Compound & Space group & System & Functional & Result \\
\hline
TcRu2RhB6 & P-6m2 & wavelength: 633, thickness: 10 & r2SCAN & lowest principal plasma energy 2.51 eV; R at 633 nm 46 %; −Re(ε)/Im(ε) at a wavelength of 633 nm 0.00; perceptual lightness L* 73; a* value 1; CIE 1976 colour parameter b* 1 \\
calcium gold nitride CaAuN & F4̄3m, No. 216 & - & r2SCAN with spin-orbit coupling & electronic band gap (r2SCAN meta-GGA, SOC included) 0.14 eV \\
Rb₄Au₃ intermetallic & I4̄3d, No. 220 & - & r2SCAN & intermediate-to-maximum principal plasma frequency ratio 1 \\
LiAuGe & F-43m & - & r2SCAN, from the optical spectrum & ωp,intra 7.40 eV \\
nickel lead bismuth sulfide Ni₃PbBiS₂ & R3̄m, No. 166 & - & r2SCAN & ΔEf -0.33 eV atom⁻¹ \\
titanium iron osmium silicide TiFeOsSi & P4/nmm, No. 129 & temperature: 300 & Boltzmann equation in PET-OMat, on a structure that the potential relaxed and DFT didn't & ratio of coherences' conductivity κC to total lattice thermal conductivity at room temperature (Boltzmann equation, machine-learned force field) 1 %; four-phonon scattering fraction for heat-carrying phonons at room temperature (BTE, MLIP) 4 %; phonon mean free path at 50% cumulative lattice thermal conductivity at room temperature (BTE, machine-learning potential) 23.4 nm \\
indium aluminum selenide InAlSe₂ & I4/mcm, No. 140 & - & r2SCAN+rVV10 & computed band gap Eg 0.00 eV \\
RbSr3SbO6 & R-3c & - & r2SCAN & volume 15.9 Å³ per atom \\
sodium thallium scandium iodide NaTl₂ScI₆ & Fm3̄m, No. 225 & - & HSE06 & computed band gap Eg 3.23 eV \\
Be₁₀P₂Se₇ & P3m1, No. 156 & - & HSE06 & computed band gap Eg 1.49 eV \\
Mn₃SeS₂ & I4/mmm, No. 139 & - & r2SCAN+rVV10 & ΔEf -1.01 eV atom⁻¹ \\
Li2CaMg2Tl5 & P4/mmm & - & PBEsol & volume 23.1 Å³ per atom \\